1. anatase TiO2 (I41/amd): r2SCAN lowest optical-branch frequency at the BZ center (negative for an imaginary mode) 136.8 1/cm, mean electronic dielectric constant ε∞ 6.013, mean long-wavelength refractive index 2.452, double refraction (ne − no) -0.090 [measured: electronic permittivity = 6.25 (anatase, at 600 nm), refractive index = 2.5612 (anatase, at 589.3 nm), size of the birefringence = 0.07 (anatase, single crystal, at 589 nm)]
2. WS₂ (P6₃/mmc), under uniaxial strain of +1.5% in the [1-100] direction: LDA lowest optical-branch frequency at the BZ center (negative for an imaginary mode) 30.73 1/cm